optB88-vdW//rev-vdW-DF2 gives ScCp3 adsorbed on Sc/Si-terminated ScSi(010) (axes c < a < b) (remark: the same calculation in rev-vdW-DF2 missed its lab check on binding energies; an adsorbate's ring lies on the surface, and has nearly left its metal) a harmonic ΔG_ads at 200 °C, 10 Pa of -0.76 eV, a harmonic ΔG_ads at 300 °C, 10 Pa of -0.47 eV and a harmonic ΔG_ads at 400 °C, 10 Pa of -0.18 eV.

r²SCAN+rVV10//rev-vdW-DF2 gives Al(N(CH3)2)2(acac) adsorbed on Al-terminated Ni2Al3(10-11) (acac: acetylacetonate) (remark: the same calculation in rev-vdW-DF2 missed its lab check on binding energies) a harmonic ΔG_ads at 200 °C, 10 Pa of -2.11 eV, a harmonic ΔG_ads at 300 °C, 10 Pa of -1.75 eV and a harmonic ΔG_ads at 400 °C, 10 Pa of -1.39 eV.

optB88-vdW//rev-vdW-DF2 predicts that IrCp(CO)2 adsorbed on Ir(100) (remark: the same calculation in rev-vdW-DF2 missed its lab check on binding energies; an adsorbate's ring lies on the surface, and has nearly left its metal) has a harmonic ΔG_ads at 200 °C, 10 Pa of -3.07 eV, a harmonic ΔG_ads at 300 °C, 10 Pa of -2.76 eV and a harmonic ΔG_ads at 400 °C, 10 Pa of -2.46 eV.

rev-vdW-DF2 predicts that Al(iPr-amd)(CH3)2 adsorbed on Al/Cu-terminated θ-CuAl2(101) (iPr-amd: N,N'-diisopropylacetamidinate) (remark: this method missed its lab check on binding energies) has a harmonic ΔG_ads at 200 °C, 10 Pa of 0.62 eV, a harmonic ΔG_ads at 300 °C, 10 Pa of 0.94 eV and a harmonic ΔG_ads at 400 °C, 10 Pa of 1.27 eV.

RPBE//rev-vdW-DF2 gives AlH(N(CH3)2)2(ads) on RuAl(110) with Al/Ru surface termination (remark: the same calculation in rev-vdW-DF2 missed its lab check on binding energies) a harmonic ΔG_ads at 200 °C, 10 Pa of -0.31 eV, a harmonic ΔG_ads at 300 °C, 10 Pa of 0.01 eV and a harmonic ΔG_ads at 400 °C, 10 Pa of 0.32 eV.

rev-vdW-DF2 gives Ru(CO)5* on Ru(0001) (remark: this method missed its lab check on binding energies; a ligand is bound by another atom than usual; some starts fell apart, so it may be short-lived) a harmonic ΔG_ads at 200 °C, 10 Pa of -3.05 eV, a harmonic ΔG_ads at 300 °C, 10 Pa of -2.73 eV and a harmonic ΔG_ads at 400 °C, 10 Pa of -2.42 eV.

RPBE//rev-vdW-DF2 gives I2 on Al-terminated ZrAl3(110) with the ZrAl₃-type (D0₂₃) structure (remark: the same calculation in rev-vdW-DF2 missed its lab check on binding energies; some starts fell apart, so it may be short-lived) a harmonic ΔG_ads at 200 °C, 10 Pa of 0.06 eV, a harmonic ΔG_ads at 300 °C, 10 Pa of 0.29 eV and a harmonic ΔG_ads at 400 °C, 10 Pa of 0.52 eV.

optB88-vdW//rev-vdW-DF2 gives AlCl2I adsorbate on NiAl(100), Al-terminated (remark: the same calculation in rev-vdW-DF2 missed its lab check on binding energies; some starts fell apart, so it may be short-lived) a harmonic ΔG_ads at 200 °C, 10 Pa of -1.64 eV, a harmonic ΔG_ads at 300 °C, 10 Pa of -1.38 eV and a harmonic ΔG_ads at 400 °C, 10 Pa of -1.12 eV.